At the DFT-r2SCAN level, NdCoSi2 in Cmcm (remark: 4f levels left out) shows a computed band gap Eg of 0.00 eV.

According to DFT-r2SCAN, a (10-11) slab of C6N16 (triazidoheptazine) in #176 has an ionization energy of 6.76 eV.

According to band alignment in G0W0 (on r2SCAN's bands), the (0001) surface of HgRe2O8 in P-3m1 has a G₀W₀ ionisation potential (IP) of 10.24 eV and an electron affinity χ of the lowest-energy surface from G_0W_0 of 4.58 eV.

At the DFT-r2SCAN level, GaCo2Y6 in #71 shows a volume per atom of 24.9 Å³/atom.

According to DFT-r2SCAN, the point defect H_i in W5N6 in #193 has an E_bind (single H interstitial) of -1.49 eV, a relaxation volume of one H interstitial of 2.0 Å³ and a change in the cell's net magnetic moment due to a single hydrogen interstitial of 0.00 μB.

According to DFT-r2SCAN, InVO4 (indium vanadate) in #63 has a net spin moment of 0.00 μB per atom.

According to r2SCAN+U, ScV2O6 in Cm (remark: the magnetic order is undecided) has a net spin moment of 0.11 μB per atom.

According to DFT-r2SCAN, a (011) slab of Ni7Hf3 in #2 (no spin) has a surface energy σ of 2.33 J/m^2.

At the DFT-r2SCAN level, half-Heusler PdScSb shows a lowest E_f (antisite pair) of 5.82 eV.

According to r2SCAN+rVV10, FeAg8Sb7S8 in #8 has a volume per atom of 25.8 Å³/atom.

At the DFT-r2SCAN level, the (013) surface of RhIr2 in Immm shows an electron work function of 5.41 eV.

According to DFT-HSE06, TbOBr in #166 (remark: 4f levels left out) has a computed band gap Eg of 3.60 eV.